Calculated properties

CdHg2Zn2S5 (Imm2); PBEsol (remark: without LO-TO splitting); ω_max(Γ) 303 cm⁻¹
LaRu2GeAs (I4mm); HSE06 (remark: without LO-TO splitting); ω_max(Γ) 287 cm⁻¹
Ba2BeN2 (I4/mmm); r²SCAN+D4 (remark: without LO-TO splitting); ω_max(Γ) 1202 cm⁻¹
Ba3PtO4 (I4/mmm), (001) plane strained biaxially by -0.5%; PBEsol (remark: without LO-TO splitting); ω_max(Γ) 640 cm⁻¹
Ga2Al3P4As (Imm2), at 4 GPa; PET-OMAD-S (machine-learned potential) (remark: without LO-TO splitting); ω_max(Γ) 476 cm⁻¹
TiMoP (Pmmn); MACE-MPA-0 (machine-learned potential) (remark: doubtful: it relaxed to a cell whose proportions differ from the given one's by over 8%; without LO-TO splitting); ω_max(Γ) 362 cm⁻¹
ScPdGa5 (P4/mmm); r2SCAN (remark: without LO-TO splitting); ω_max(Γ) 246 cm⁻¹
SrMnGe (P4/nmm), [001] axis strained uniaxially by -1%; PBEsol (remark: without LO-TO splitting); ω_max(Γ) 280 cm⁻¹